MEAM (force field) predicts that tetragonal MgY2 (space group I4/mmm, tetragonal) (biaxially strained by +1.5% in the (100) plane) has an average volume per atom of 29.3 Å3/atom.

HSE06+D3 gives triclinic C4H10Se (space group P1, triclinic) (biaxially strained by +1.5% in the (010) plane) a computed lowest direct band-gap energy E_dir of 4.826 eV, a harmonic mean of the directional hole effective masses of 4.029 m₀, a strain energy of 0.147 meV/atom and an average in-plane stress (tensile positive) of 0.048 GPa.

r²SCAN gives monoclinic MnFe5CoGe (space group Cm, monoclinic) a magnetization M of 2.18 μB per atom.

HSE12s gives MgHfPtZn (space group P4/nmm) (remark: doubtful: it includes the strain energy of another functional's geometry) an energy relative to the ordered F-43m structure of 37.73 meV/atom.